First-principles data

Formula, Space group, Method, Density of states at the Fermi energy [per eV per atom]
CoRhPt, C2/m, r²SCAN, 0.73